Se in P3121, +2% biaxial strain in the (0001) plane, other dimensions held
functional: PBE+D3(BJ)
remark: doubtful
average ε∞: 18.22
experimental value: unstrained Se (P3121): electronic permittivity = 6.6 (in the basal plane, crystalline, infrared)

Ba2O6TiZr in Fm-3m, at a pressure of 5 GPa
functional: GGA-PBE
average ε∞: 5.564
polarization-averaged long-wavelength refractive index: 2.359
signed birefringence (nε − nω): 0.000

AlGa3In2P6 in P3m1
functional: GGA-PBEsol
remark: doubtful
average ε∞: 10.58
polarization-averaged long-wavelength refractive index: 3.252

Cu3NbS4 in P-43m, lattice fixed to that of Cu3VS4
functional: r²SCAN
average ε∞: 6.744
polarization-averaged long-wavelength refractive index: 2.597
signed birefringence (nε − nω): 0.000